{"compound": "palladium tin boride Pd8Sn2B", "space_group": "Immm", "method": "r²SCAN", "colour CIELAB (L*)": 79, "colour CIELAB (a*)": 0.00, "colour CIELAB (b*)": 3, "colour CIELAB (C*)": 3}
{"compound": "lanthanum nickel silver silicide La3Ni2Ag2Si4", "space_group": "Immm", "method": "r²SCAN", "colour CIELAB (L*)": 71, "colour CIELAB (a*)": -2, "colour CIELAB (b*)": 3, "colour CIELAB (C*)": 3}
{"compound": "lanthanum tin arsenide La2SnAs", "space_group": "Cmcm", "method": "r2SCAN+rVV10", "colour CIELAB (L*)": 69, "colour CIELAB (a*)": 0.00, "colour CIELAB (b*)": 1, "colour CIELAB (C*)": 1}
{"compound": "NbPN3", "space_group": "Amm2", "method": "r²SCAN", "colour CIELAB (L*)": 59, "colour CIELAB (a*)": -3, "colour CIELAB (b*)": 12, "colour CIELAB (C*)": 12}